Computed values

tetragonal Cu4 Mg1 Ti1 in P4/mmm, No. 123, neutral titanium monovacancy, 24-atom cell by MS1 → DOS near EF (about ±0.4 eV) 0.467 states/eV per atom, spin polarization near the Fermi level 9.48 %, largest on-site spin moment 0.747 μ_B
(110)-oriented orthorhombic Cu1 La1 Ni1 Y1 surface in Amm2, No. 38, 8.5 Å film by HSE06 (remark: doubtful: it includes the strain energy of another functional's geometry) → γ_surf 0.94 J m-2
Cu2ZnGeTeSe3 in P1 by PET-MAD-S 1.6 (machine-learned potential) → polycrystalline shear wave velocity 2.140 km s⁻¹, Debye temperature derived from elastic moduli 250.1 K
tetragonal Cd1 Hg2 Te3 in I-4m2, No. 119 by Stillinger-Weber (force field) → atomic volume 33.8 Å3/atom
tetragonal F1 O1 V1 in P4₁2₁2, No. 92, neutral vanadium monovacancy, 24-atom cell by r2SCAN → mean outward relaxation of the nearest neighbours around the defect 0.212 Å, largest host-atom relaxation distance 0.379 Å
CuMoO₄-III in P-1, No. 2, hafnium replacing copper, 1 in 4 by PBEsol (remark: not the ground state) → DOS near EF (about ±0.4 eV) 0.283 states/eV per atom, spin polarization near the Fermi level -47.33 %, cell spin magnetic moment 1 μ_B, largest on-site spin moment 0.272 μ_B
Ga4BAs3Sb2 in R3m, (11-20) surface, 4.0 Å film by vdW-DF3-opt2 (remark: doubtful: it includes the strain energy of another functional's geometry) → γ_surf 0.56 J m-2
La2BiFeO6 in R3 by PBEsol+DMFT → largest long-lived d-shell local moment in the paramagnetic state 4.739 μ_B, largest instantaneous d-shell magnetic moment 4.764 μ_B
trigonal Mg2 Ni1 O3 in P-3m1, No. 164 by HSE06 → net magnetic moment μ 0.33 μB/atom
tetragonal Nb3 Si2 in P4/mbm, No. 127, zinc replacing niobium (6-fold site), 1 in 18 by r2SCAN+SOC → DOS near EF (about ±0.4 eV) 0.473 states/eV per atom
(110)-oriented monoclinic In1 Nb1 O4 surface in C2/m, No. 12, 11.1 Å film by r2SCAN+rVV10 → IP 7.25 eV
AuBi2F12 in P-1, sheet, 1 layer by rVV10 → average nearest-neighbor distance 2.065 Å, out-of-plane distance between the outermost atoms 5.278 Å, unit cell dimension a 5.424 Å, unit-cell parameter b 8.953 Å